Computed values

[Ag(H<sub>2</sub>O)<sub>4</sub>]⁺(aq) + C<sub>2</sub>O<sub>4</sub>²⁻(aq) ⇌ [Ag(C<sub>2</sub>O<sub>4</sub>)(H<sub>2</sub>O)<sub>2</sub>]⁻(aq) + 2 H<sub>2</sub>O, ligand, in any protonation state: oxalate | r²SCAN-D4/SMD//B3LYP-D4 with 12 explicit outer waters (remark: the same calculation in ωB97M-V/SMD missed its lab check; the method's mean absolute error on like measurements is 1.9 log units) | log10 of the binding constant at 25 °C -1.2
α-cristobalite SiO2(101) with 4.9 single silanols per nm², band of the symmetric C-H stretch of CH3 bonded to N (4 modes per cell) at the reacting site after the step O-H* + SiMe2(NMe2)2 → O-SiMe(NMe2)2* + CH4, 1.6 nm² cell | rev-vdW-DF2 (remark: not checked against measurements; the product may have lower forms) | infrared intensity (per cell, field normal to the surface) 98 km/mol
nitrogen substituting for oxygen in amorphous indium gallium zinc oxide (In:Ga:Zn = 2:3:1), at an O site originally bonded to Ga at 1.94 Å, Ga at 2.06 Å, In at 2.23 Å, In at 2.37 Å | HSE06 hybrid DFT (remark: a learned potential made the glass; not checked against measurements, and a related check on crystals missed; the RPA puts such levels lower in energy; one site in one model) | transition level below conduction band (+1/-1) 0.77 eV
isolated Ir adatom on single-layer MoSe<sub>2</sub>, unreacted with the surface | rev-vdW-DF2 (remark: the same calculation in r2SCAN+rVV10 missed its lab check; rests on an intact structure that is metastable against reacting with the surface) | binding energy against the free atom (positive if bound) 3.15 eV